DFT results

We ran r²SCAN on a neutral Pt vacancy (4-fold site) in Y2MnPt3Si4 [P-4m2] (30-atom cell) and found that its average nearest-neighbor outward relaxation at the defect site is 0.009 Å and its max. displacement of host atoms is 0.120 Å.

We ran r²SCAN+SOC on Au<sub>2</sub>CuSn<sub>3</sub> [P312] and found that its DOS near E<sub>F</sub> (about ±0.4 eV) is 0.361 states/eV per atom.

When Se<sub>W</sub><sup>0</sup> (site 2 of 3) in TaW<sub>3</sub>S<sub>2</sub>Se<sub>6</sub> [Pm] (24-atom supercell, elemental reference states) is calculated with OFR2 (remark: doubtful: it includes the strain energy of another functional's geometry), the E<sub>f</sub> is 3.69 eV.

When the (100) surface of ZrCuGa [Pnma] (12.9 Å film) is calculated with HSE06, the E<sub>vac</sub> − E<sub>F</sub> is 4.61 eV.

We ran vdW-DF3-opt1 on the (10-10) facet of Zr<sub>3</sub>Ni<sub>4</sub>Si<sub>2</sub> [P-62m] (film thickness 21.8 Å) and found that its E<sub>vac</sub> − E<sub>F</sub> is 3.98 eV.

When the (001) facet of Ru<sub>3</sub>Rh<sub>2</sub>CoAl<sub>6</sub> [Immm] (film thickness 12.5 Å) is calculated with r²SCAN, the DOS near E<sub>F</sub> (about ±0.2 eV) is 0.397 states/eV per atom.

We ran PBEsol on Sc<sub>2</sub>Ta<sub>3</sub>C<sub>4</sub> [C2/m] (remark: without LO-TO splitting) and found that its highest phonon wavenumber at q = 0 (without LO–TO splitting) is 708 cm⁻¹.

When Be<sub>Pt</sub> in Pt<sub>2</sub>B [P6<sub>3</sub>/mmc] (sublattice concentration 1/16) is calculated with r²SCAN, the unit cell dimension a is 2.953 Å, the c-axis lattice parameter is 10.14 Å, the average bond length at the dopant site (3 nearest neighbors) is 2.434 Å and the lattice volume change on a per-atom basis is -0.496 %.